Calculated properties

formula  method  remark  Eth (thermochemical, 0 K) [eV]
GeH₂⁺ (weakly bound cluster of fragments) + NH₂ + 2e⁻ product channel of electron collisions with GeH₂(NH₂) in the gas phase  PBE0-D3(BJ)//ωB97X-D3(BJ)  not checked against measurements  11.40
gas-phase electron-impact dissociative ionization e + Co(SiCl₃)(CO)₄ → Co(SiCl₃)(CO)₃⁺ + CO + 2e  ωB97M-V//ωB97X-D3(BJ)  not checked against measurements; far from the other functionals; the double hybrid and the other functionals disagree  8.69
production of OH⁻ plus Fe(OH) by dissociative attachment of a free electron to vapor-phase Fe(OH)₂  PBE0-D3(BJ)//ωB97X-D3(BJ)  not checked against measurements; a ground state's spin is unsure  2.87
gas-phase dissociative electron attachment e⁻ + TiCl2(OEt) → TiCl(OEt)⁻ + Cl  ωB97M-V//ωB97X-D3(BJ)  not checked against measurements  3.74
production of NCO⁻ plus SiH by dissociative attachment of a free electron to vapor-phase SiH(NCO)  ωB97M-V//ωB97X-D3(BJ)  not checked against measurements  1.27
the gas-phase dissociative electron attachment e⁻ + Ge(O)H → GeO + H⁻  PBE0-D3(BJ)//ωB97X-D3(BJ)  not checked against measurements  0.16
electron-induced loss of a singly charged oxygen cation from gas-phase IrO₂(OH) leaving neutral IrO(OH) and 2 free electrons  r2SCAN-D4//ωB97X-D3(BJ)  not checked against measurements  18.68
the gas-phase dissociative ionization e⁻ + ZrEtCl2 → ZrEtCl⁺ + Cl + 2 e⁻  r2SCAN-D4//ωB97X-D3(BJ)  not checked against measurements  11.73